First-principles data

aqueous [Fe(C5H5N)(H2O)5]³⁺, octahedral, sextet, ligand bound by 1 ring N; ligand, in any protonation state: pyridine by B3LYP-D4/C-PCM with 12 explicit outer waters => mean bond length from Fe to the ligand's ring N 2.135 Å, mean bond length from Fe to water 2.043 Å, number of hydrogen bonds donated to the outer waters 10, number of hydrogen bonds accepted from the outer waters 1
gaseous P4, name: tetraphosphorus by ωB97X-D3(BJ) => zero-point energy 0.189 eV
monoclinic HfO2 (P21/c), Te on O's site, on the O site with 3 Hf neighbours at a mean 2.08 Å, net spin 1 μB at charge +3 and 0 μB at charge +2, in a metastable form at charge +3 by HSE06 (remark: it has rearranged away from the named sites; one charge is never the lowest (negative U); such values missed their lab check) => relaxation energy (charge +3, from the geometry of charge +2) 0.95 eV, Huang Rhys factor (charge +3, from the geometry of charge +2) 24, effective phonon energy (charge +3, along the +3/+2 configuration coordinate) 32 meV, relaxation energy (charge +2, from the geometry of charge +3) 1.02 eV, Huang Rhys factor (charge +2, from the geometry of charge +3) 27, effective phonon energy (charge +2, along the +3/+2 configuration coordinate) 32 meV
gas-phase dissociative ionization e⁻ + BHEt → BEt + H⁺ + 2 e⁻ by PBE0-D3(BJ)//ωB97X-D3(BJ) (remark: not checked against measurements) => thermochemical threshold energy at 0 K 17.01 eV
Br in place of one Si atom 3.0 Å below the Si-terminated NiSi2(111) surface by rev-vdW-DF2 => height of Br above the clean surface's top atoms -3.16 Å, displacement of Br from the lattice site 0.12 Å, distance from Br to the nearest Ni 2.42 Å, distance from Br to the nearest Si 2.77 Å, Bader charge of Br -0.34 e, largest displacement of a host atom 0.24 Å
GaAs, Ti on the Ga site by r2SCAN (remark: the spin is unsure) => unpaired electrons (charge +1) 0.0, unpaired electrons (charge 0) 1, unpaired electrons (charge -1) 2, local moment on the Ti atom (charge 0, in its PAW sphere) 0.87 μB, local moment on the Ti atom (charge -1, in its PAW sphere) 1.41 μB
gaseous ZrH2F⁺, singlet, cation of: fluorodihydridozirconium by ωB97X-D3(BJ) => Hirshfeld charge on the Zr atom 1.34 e, Hirshfeld charge on each H atom -0.10 e, Hirshfeld charge on the F atom -0.15 e
TiN, Fe on the Ti site by PBEsol (remark: not checked against measurements) => isotropic principal value of the elastic dipole (positive if it expands the crystal) -1.1 eV
single Mo atom on freestanding 1H-MoSe2 monolayer with one Se vacancy in the top Se layer, where it lands from above by r2SCAN+rVV10 (remark: this method missed its lab check) => height above the sheet's mid-plane 1.90 Å
the reaction CHNH* → HCN* + H* on Al/Ni-terminated NiAl(110) by rev-vdW-DF2 (remark: not checked against measurements) => reaction energy (each species adsorbed separately) 0.21 eV
hydroxylated m-ZrO2(-111), bridging OH coverage 4.5 nm⁻², reaction [C2H5O]* + HfCl4 → Cl* + [C2H5O]HfCl3* at a full inhibitor layer of ethanol (bound by EtOH + OH* → C2H5O* + H2O; 4.5 per nm²), 1.33 nm² cell by r2SCAN+rVV10 (remark: not checked against measurements; from a constrained structure, not a true saddle) => transition-state energy (relative to the separated reactants) -0.59 eV
additional O atom in a-Ta36Si14N50, mean over cells by r2SCAN (remark: not checked against measurements; the glass itself settled at a site, which makes this unsure; a cell of the glass isn't fully settled; a learned potential made the glass) => zero-point correction to the solution energy at the most stable site (from triplet O2 gas) 0.04 eV
L12 ScPt3, r2SCAN structure by r2SCAN with spin–orbit coupling => product ρλ of resistivity and mean free path (constant mean free path) 10.7 ×10⁻¹⁶ Ω m²
gaseous Mo(EtCp)H2⁻, quintet, anion of: (ethylcyclopentadienyl)dihydridomolybdenum by ωB97M-V//ωB97X-D3(BJ) (remark: the singlet is spin-contaminated, so the true gap may differ much; a ground state's spin is unsure) => electronic energy of the singlet relative to the quintet 0.31 eV
Nb(N(CH3)2)5 adsorbed on Si-terminated NbSi2(10-12) by r2SCAN+rVV10//rev-vdW-DF2 (remark: the same calculation in rev-vdW-DF2 missed its lab check) => adsorption energy (negative if bound) -1.00 eV, formation energy (against Nb(s), CH4(g), NH3(g) and H2(g)) 9.11 eV
bare Mo(110), C atom (in C8H24N4Ta; bonded to 3 H and N; one of 8 alike) of reacted Ta(NMe2)5 (split into C8H24N4Ta (on Mo) and C2H6N (on Mo)), coverage 0.89 per nm² by r2SCAN on r2SCAN+rVV10 geometries (remark: other products may be lower; the hole is probably overscreened in this small cell; a charge-transfer final state, so the main line may lie higher) => Bader charge of C (with the core hole, counting its charge) -0.74 e, adsorbate's gain of Bader electrons with the core hole (which overstates the charge transfer) 0.82
gas-phase dissociative ionization e⁻ + Hmmp → (CH3)2COH + CH2OMe⁺ + 2 e⁻, parent molecule: 1-methoxy-2-methyl-2-propanol by PBE0-D3(BJ)//ωB97X-D3(BJ) => thermochemical threshold energy at 0 K 10.40 eV
O on an outer site of N in free-standing monolayer MoSi2N4 by dielectric-dependent range-separated hybrid r2SCAN (remark: a shallow level, mostly set by the cell's size; depends on the cell's size; such values missed their lab check) => transition level above valence band (+1/0) 2.16 eV, transition level below conduction band (+1/0) 0.69 eV, transition level relative to the vacuum level (+1/0) -3.87 eV
gas-phase reaction [ZnHCl]2 → 2 ZnHCl by a collision-limit estimate on CCSD(T)//PBE0-D3(BJ) (remark: not checked against measurements) => log10 of an upper bound on the high-pressure rate constant in s⁻¹ (200 °C) 7.4, log10 of an upper bound on the high-pressure rate constant in s⁻¹ (300 °C) 9.0, log10 of an upper bound on the high-pressure rate constant in s⁻¹ (400 °C) 10.0
the gas-phase dissociative ionization e⁻ + Si(SiH3)2 → Si(SiH3)⁺ + SiH3 + 2 e⁻ by ωB97M-V//ωB97X-D3(BJ) (remark: not checked against measurements) => thermochemical threshold energy at 0 K 10.22 eV
gas-phase fragmentation of the CF2ClBr⁻ anion to Br⁻ and neutral CF2Cl by ωB97M-V//ωB97X-D3(BJ) (remark: not checked against measurements) => dissociation energy at 0 K 0.53 eV
L12 Ni3Sn (Pm-3m), r2SCAN structure by PBEsol => mean Fermi velocity 1.80 ×10⁵ m/s
CH3NCH2 adsorbed on Si-terminated ZrSi2(021) (axes c < a < b) by optB88-vdW//rev-vdW-DF2 (remark: the same calculation in rev-vdW-DF2 missed its lab check) => adsorption energy (negative if bound) -1.78 eV, formation energy (against CH4(g), NH3(g) and H2(g)) 1.27 eV
amorphous indium gallium zinc oxide with an atomic ratio of In:Ga:Zn = 2:1:1, In atom (bonded to 5 O; 3.79 Å from the defect) at interstitial H (charge -1; as a hydroxyl; nearest metals Ga at 2.4 Å, Zn at 2.6 Å, Ga at 2.6 Å, Ga at 2.6 Å and In at 2.9 Å) by r2SCAN (remark: not checked against measurements; a learned potential made the glass; the structure isn't a minimum in HSE06; metals trap two of the electrons, and in HSE06 such forms are almost never as stable as charge +1; includes a lasting rearrangement of the glass; without the cell's charged background, about 0.2 eV higher per unit of positive charge; with the core hole its sign may differ) => initial-state In 1s binding-energy shift (relative to its element's mean in the defect-free film) 0.04 eV, initial-state In 1s binding-energy shift (relative to the same atom without the defect) -0.06 eV
NH2 adsorbate on ruthenium (0001) with ethylbenzene preadsorbed at an areal density of 1.3 nm⁻², 1.59 nm² cell, PhEt: ethylbenzene by RPBE//rev-vdW-DF2 (remark: the same calculation in rev-vdW-DF2 missed its lab check on clean surfaces; the clean surface's cell may differ in width) => change in adsorption energy from the clean surface (positive if weaker) 0.17 eV
one H2S molecule on free-standing monolayer h-BN with a four-atom hole (one N and its three neighbours) whose 6 rim atoms are replaced by O, at the transition state for passing through by r2SCAN+rVV10 => harmonic wavenumber of the guest with the sheet held still (highest mode) 2856 cm-1, harmonic wavenumber of the guest with the sheet held still (2nd highest mode) 2847 cm-1, harmonic wavenumber of the guest with the sheet held still (3rd highest mode) 1261 cm-1, harmonic wavenumber of the guest with the sheet held still (4th highest mode) 516 cm-1, harmonic wavenumber of the guest with the sheet held still (5th highest mode) 414 cm-1, harmonic wavenumber of the guest with the sheet held still (6th highest mode) 397 cm-1
dissociation of TiO(OH)2⁺ into TiO(OH)⁺ and OH in the gas phase by ωB97M-V//ωB97X-D3(BJ) (remark: not checked against measurements) => dissociation energy at 0 K 2.22 eV
amorphous AlOF, reaction AlBr* + 2 F* → Al vacancy + AlF2Br(g) at a top Al atom (originally bonded to 4 F and 2 O), in a rebuilt form of the surface, 1.39 nm² cell by rev-vdW-DF2//r2SCAN+rVV10 (remark: not checked against measurements; one site of one small amorphous model) => desorption energy of the etch product 4.65 eV
adsorbed TaNI species on the N-terminated (10-11) facet of ε-phase TaN by rev-vdW-DF2 => net Bader charge on the adsorbate 0.03 e, work function change on adsorption (one adsorbate per 1.12 nm²) 0.29 eV, highest harmonic wavenumber of the adsorbate 683 cm-1
Mg-doped m-HfO2 (P21/c), 3.12 cat% Mg, with 1.56% compensating O vacancies, clamped to the polar phase's (111) plane at +3% biaxial strain, in its own lowest orientation, one quasi-random Hf31MgO63 cell by LDA (remark: not checked against measurements) => energy relative to the polar Pca21 film -53.3 meV per formula unit
an isolated pair of neutral F and Tc atoms, lowest electronic state found, spin-unrestricted by scalar-relativistic MP2 (remark: unlike r2SCAN's) => net number of unpaired spins (1.3 Å apart) 0.00
the gas-phase dissociation Pt(CO)2(CNMe)⁺ → Pt(CO)(CNMe)⁺ + CO, CNMe: methyl isocyanide by ωB97M-V//ωB97X-D3(BJ) (remark: not checked against measurements; far from the other functionals) => dissociation energy at 0 K 1.11 eV